Crystal & Functional & Remark & Result \\
\hline
V_O defect in amorphous In-Ga-Zn oxide, In/Ga/Zn = 2/1/1 & HSE06 (relaxed in HSE06) + transition-state theory with r2SCAN prefactors & a learned potential made the glass; not checked against measurements & σ(Ea) of the defect diffusivity across samples, q = +2, T = 100–400 °C 0.20 eV \\
an O vacancy in amorphous InGaZnO4 of low density (5.53 g/cm³) & HSE06 + transition-state theory with r2SCAN prefactors & a learned potential made the glass; not checked against measurements & σ(Ea) of the defect diffusivity across samples, q = +2, T = 100–400 °C 0.16 eV \\
an O vacancy in amorphous In-Ga-Zn oxide (In:Ga:Zn = 2:3:1) & r2SCAN + transition-state theory & a learned potential made the glass; not checked against measurements & σ(Ea) of the defect diffusivity across samples, q = +2, T = 100–400 °C 0.29 eV \\
H interstitial in amorphous In-Ga-Zn-O (In:Ga:Zn = 1:3:2) & HSE06 + transition-state theory with r2SCAN prefactors & a learned potential made the glass; the activation energy is too high, to judge by measurements & σ(Ea) of the defect diffusivity across samples, q = +1, T = 100–400 °C 0.20 eV \\
V_O defect in amorphous In-Ga oxide, In/Ga = 1/5 & DD-PBE0 + transition-state theory with r2SCAN prefactors & a learned potential made the glass; not checked against measurements & σ(Ea) of the defect diffusivity across samples, q = +2, T = 100–400 °C 0.27 eV \\
V_O defect in amorphous Ga-Zn oxide, Ga/Zn = 2/1 & r2SCAN + transition-state theory & a learned potential made the glass; not checked against measurements & σ(Ea) of the defect diffusivity across samples, q = +2, T = 100–400 °C 0.28 eV \\
V_O defect in amorphous In-Ga-Zn oxide, In/Ga/Zn = 1/3/6 & HSE06 (relaxed in HSE06) + transition-state theory with r2SCAN prefactors & a learned potential made the glass; not checked against measurements & σ(Ea) of the defect diffusivity across samples, q = +2, T = 100–400 °C 0.30 eV \\
interstitial H in amorphous In-Ga-Zn oxide (In:Ga:Zn = 5:1:6) & r2SCAN + transition-state theory & a learned potential made the glass; the activation energy is too high, to judge by measurements & σ(Ea) of the defect diffusivity across samples, q = +1, T = 100–400 °C 0.12 eV \\
V_O defect in amorphous In-Zn oxide, In/Zn = 1/1 & HSE06 (relaxed in HSE06) + transition-state theory with r2SCAN prefactors & a learned potential made the glass; not checked against measurements & σ(Ea) of the defect diffusivity across samples, q = +2, T = 100–400 °C 0.18 eV \\
V_O defect in amorphous In-Ga-Zn oxide, In/Ga/Zn = 1/1/4 & HISS + transition-state theory with r2SCAN prefactors & a learned potential made the glass; not checked against measurements & σ(Ea) of the defect diffusivity across samples, q = +2, T = 100–400 °C 0.18 eV \\
V_O defect in amorphous In-Zn oxide, In/Zn = 2/1 & DD-PBE0 + transition-state theory with r2SCAN prefactors & a learned potential made the glass; not checked against measurements & σ(Ea) of the defect diffusivity across samples, q = +2, T = 100–400 °C 0.25 eV \\